Compound & Space group & Case & Method & Remark & ⁶⁹Ga isotropic hyperfine coupling [MHz] & Anisotropic part (A∥ − a$_{iso}$)/2 of the ⁶⁹Ga hyperfine interaction [MHz] \\
\hline
β-Ga2O3 & C2/m & Zn on Ga's site, charge +1, spin 1, on the Ga site with 4 O at a mean 1.84 Å, about Cs symmetry, nucleus: Ga with 4 O at 1.82 to 1.87 Å, 3.22 Å from the atom with the most spin, mean of 2 alike & PBEsol on HSE06 geometries & the isotropic part lacks core polarization & -14.4 & 0.40 \\
monoclinic IGZO (InGaZnO$_{4}$) & No. 10 & point defect V$_{\mathrm{Zn}}$, Ga and Zn ordered in rows, charge +1, spin 1/2, about C1 symmetry, nucleus: Ga with 5 O at 1.86 to 2.07 Å, 2.88 Å from the atom with the most spin & r²SCAN on HSE06 geometries & the state is in doubt; the isotropic part lacks core polarization; in a test radical the isotropic part was over 25% off the all-electron value & -40.8 & 0.71 \\
α-gallium nitride & - & Mg$_{\mathrm{Ga}}$-V$_{\mathrm{Ga}}$, charge -1, spin 3/2, about C1 symmetry, nucleus: Ga with 4 N at 1.93 to 1.95 Å, 5.15 Å from the atom with the most spin & DD-PBE0 on HSE06 geometries & the isotropic part lacks core polarization & -31.3 & 1.03 \\